Calculations on TaK3Te2S2 [Fmm2] with r²SCAN+rVV10 yield a calculated least direct gap with spin-orbit coupling of 1.84 eV.
With r2SCAN, we obtain for L21 SnTiRu2 a calculated least direct gap with spin-orbit coupling of 0.23 eV.
With r²SCAN+rVV10, we obtain for ScAuBaSe3 [Cmcm] a calculated least direct gap with spin-orbit coupling of 1.16 eV.
With r2SCAN, we obtain for ordered AgSn0.5Si0.5S2 [Pmn2_1] a calculated least direct gap with spin-orbit coupling of 2.05 eV.
Calculations on Al3TlK2F12 [R-3m] with r2SCAN yield a calculated least direct gap with spin-orbit coupling of 5.75 eV.
With r²SCAN+rVV10, we obtain for SnAuCsSe3 [C2/m] a calculated least direct gap with spin-orbit coupling of 1.34 eV.
With r²SCAN+rVV10, we obtain for Bi2Ag3K2Rb [R-3m] a calculated least direct gap with spin-orbit coupling of 0.89 eV.
With r2SCAN, we obtain for MgHfS3O12 [R3c] a calculated least direct gap with spin-orbit coupling of 5.40 eV.
With r2SCAN, we obtain for TlLuNb6Cl18 [R3] a calculated least direct gap with spin-orbit coupling of 1.14 eV.
Calculations on CeIBr3 [C2/m] with r²SCAN+rVV10 yield a calculated least direct gap with spin-orbit coupling of 0.64 eV.
With r2SCAN, we obtain for Pb2TeO5 [C2/c] a calculated least direct gap with spin-orbit coupling of 2.82 eV.
With r²SCAN+rVV10, we obtain for SnAgRbCl6 [P-31c] a calculated least direct gap with spin-orbit coupling of 2.20 eV.
With r2SCAN, we obtain for Hf2ON2 [P1] a calculated least direct gap with spin-orbit coupling of 2.45 eV.
Calculations on Ac2O2Se [P-3m1] with r2SCAN yield a calculated least direct gap with spin-orbit coupling of 2.73 eV.
With r²SCAN+rVV10, we obtain for In2Sn3F8 [C2/c] a calculated least direct gap with spin-orbit coupling of 2.98 eV.
Calculations on PaPbCsS4 [Imma] with r²SCAN+rVV10 yield a calculated least direct gap with spin-orbit coupling of 1.41 eV.